Calculated properties

| Crystal | Symmetry | Case | Functional | net spin moment [μ_B/atom] |
|---|---|---|---|---|
| Cr2NiAu | P4/mmm, no. 123 | - | DFT-HSE06 | 0.2 |
| Fe7Ni2 | P-3m1, no. 164 | +3.6% biaxial strain in the (0001) plane | DFT-PBEsol | 2.2 |